First-principles data

Calculations on NiRh3 (space group I4/mmm, #139) with r²SCAN yield a magnetic moment of 0.44 μB per atom.